Calculated properties

Formula  Symmetry  System  experiment  Method  Remark  Surface energy [J/m²]
Sr3Hg2  P4/mbm  (100) surface, 4.6 Å film  -  MACE-MPA-0 (machine-learned potential)  -  0.4
LiCu2Sn  P63/mmc  (10-10) surface, 10.9 Å film  -  DFT-PBE  -  1.5
W  Im-3m  (110) surface, 13.4 Å film  W (Im-3m): mean surface energy 2.8 J/m² (crystal-vapor)  spline MEAM (force field)  -  2.9
Fe3Ni2  C2/m  (110) surface, 7.5 Å film  -  DFT-PBE  doubtful: it includes the strain energy of another functional's geometry  2.8
B27 TiSi  -  (100) surface, 16.1 Å film  -  DFT-PBE  doubtful: it includes the strain energy of another functional's geometry  2.4
Ni2SbAs  P-6m2  (11-20) surface, 5.6 Å film  -  MACE-MPA-0 (machine-learned potential)  -  0.9
HfNi2Si2  I4/mmm  (100) surface, 7.5 Å film  -  DFT-PBEsol  doubtful: it includes the strain energy of another functional's geometry  2.7
PtPdSi2  Pmc21  (010) surface, 18.0 Å film  -  optB86b-vdW  doubtful: it includes the strain energy of another functional's geometry  2.2
NbVP2  Imm2  (010) surface, 4.9 Å film  -  PET-MAD-S 1.6 (machine-learned potential)  -  2.8
InGaNAs  P3m1  (11-20) surface, 5.6 Å film  -  DFT-PBEsol  -  0.7
ScHf3  P63/mmc  (0001) surface, 5.0 Å film  -  DFT-PBE  -  1.5
NaCl-type NaBr  -  (110) surface, 10.5 Å film  NaBr (Fm-3m): surface energy 0.178 J/m² ((001) face, extrapolated to 0 K, cleavage or contact angle)  DFT (r2SCAN)  -  0.3
tetrataenite (NiFe)  -  (110) surface, 7.0 Å film  -  MEAM (force field)  -  2.1
KAlMo2O8  P-3m1  (10-10) surface, 9.7 Å film  -  DFT-PBEsol  doubtful: it includes the strain energy of another functional's geometry  2.1
tetragonal Zr2Fe  -  (101) surface, 10.4 Å film  -  MACE-MPA-0 (machine-learned potential)  -  1.8
MnCo  P-6m2  (11-20) surface, 6.1 Å film  -  WC  doubtful: it includes the strain energy of another functional's geometry  3.5
CsCrS2  R-3m  (11-20) surface, 7.3 Å film  -  DFT-PBE  doubtful: it includes the strain energy of another functional's geometry  0.2
In2GaAs3  Imm2  (010) surface, 12.6 Å film  -  DFT (LDA)  -  0.7
GaBP2  R3m  (11-20) surface, 3.5 Å film  -  DFT (LDA)  doubtful: it includes the strain energy of another functional's geometry  0.7
ReSb4  P-1  (010) surface, 19.4 Å film  -  PET-OMAD-S (machine-learned potential)  -  0.6
YAgSe2  P3m1  (11-20) surface, 4.1 Å film  -  PET-OMAD-S+D3(BJ) (machine-learned potential)  -  0.7
ordered W0.5Mo0.5N  P-6m2  (11-20) surface, 8.5 Å film  -  PET-OMAD-S (machine-learned potential)  -  2.0
B2 KI  -  (110) surface, 15.4 Å film  KI (Fm-3m): surface energy 0.139 J/m² ((001) face, extrapolated to 0 K, cleavage or contact angle)  DFT-PBE  -  0.1
orthorhombic WP  -  (100) surface, 5.8 Å film  -  DFT-PBE  -  2.2
ordered In0.6Ga0.4P  I-4m2  (100) surface, 8.2 Å film  -  DFT-PBE  -  0.6
Ti4Al2CN  P-3m1  (10-10) surface, 5.3 Å film  -  MACE-MPA-0 (machine-learned potential)  -  2.4
TiTaSi4  Amm2  (010) surface, 7.1 Å film  -  DFT (LDA)  doubtful: it includes the strain energy of another functional's geometry  2.2
hexagonal MoP  -  (11-20) surface, 11.3 Å film  -  DFT-PBEsol  doubtful: it includes the strain energy of another functional's geometry  2.7
Ta2O5  Pmmn  (010) surface, 19.7 Å film  -  PET-OMAD-S (machine-learned potential)  doubtful  0.8
rock-salt LuS  Fm-3m  (110) surface, 9.4 Å film  -  PBE+D3(BJ)  -  1.5
MgZnSSe  R3m  (11-20) surface, 8.1 Å film  -  DFT (r2SCAN)  -  0.4
Pb2ZrTiO6  Amm2  (010) surface, 4.0 Å film  -  DFT-PBEsol  -  1.1